1. monoclinic Al2Cu2SeS3 [C2, no. 5]: r2SCAN+SOC energy of mixing from CuAlSe2 and CuAlS2 in the I-42d structure 5.345 meV/atom